DFT results

Within HSE06 hybrid DFT, Ni4IrCu2 (space group C2/m) is found to have a computed energy gap of 0.00 eV. Within r2SCAN+rVV10, Pb2MgZnTe4 (space group Pmmm) is found to have a computed energy gap of 0.00 eV.